Calculated properties

## 3C-carborundum [F-43m, No. 216], Mg atom occupying a Si lattice site, 3C polytype, charge +1, spin 3/2, about Td symmetry, nucleus: Si with 4 C at 1.86 to 1.89 Å, 1.86 Å from the atom with the most spin, mean of 12 alike
r2SCAN on HSE06 geometries results
remark: the isotropic part lacks core polarization
isotropic HFCC of ²⁹Si: 7.91 MHz
b(²⁹Si) (A∥ = a + 2b): -0.42 MHz

## diamond cubic Si [Fd-3m], Se on Si's site next to Te on Si's site, charge +1, spin 1/2, about C3v symmetry, nucleus: Si with 4 Si at 2.35 to 2.36 Å, 3.68 Å from the atom with the most spin, mean of 6 alike
DD-PBE0 on HSE06 geometries results
remark: probably depends on the cell's size; sensitive to the k-mesh; the isotropic part lacks core polarization
isotropic HFCC of ²⁹Si: -13.7 MHz
b(²⁹Si) (A∥ = a + 2b): -0.61 MHz

## β-trisilicon tetranitride, B atom occupying a Si lattice site paired with a Hf atom occupying a Si lattice site, charge 0, spin 1/2, about Cs symmetry, nucleus: Si with 4 N at 1.69 to 1.76 Å, 1.76 Å from the atom with the most spin
DD-PBE0 on HSE06 geometries results
remark: the isotropic part lacks core polarization
isotropic HFCC of ²⁹Si: 23.8 MHz
b(²⁹Si) (A∥ = a + 2b): 0.41 MHz

## hafnon (hafnium(IV) silicate), La atom occupying a Hf lattice site paired with a H interstitial defect, charge +1, spin 1/2, about C1 symmetry, nucleus: Si with 4 O at 1.60 to 1.65 Å, 1.65 Å from the atom with the most spin
PBEsol on HSE06 geometries results
remark: the defect's images may have set the spin's place; the isotropic part lacks core polarization
isotropic HFCC of ²⁹Si: 19.1 MHz
b(²⁹Si) (A∥ = a + 2b): -0.76 MHz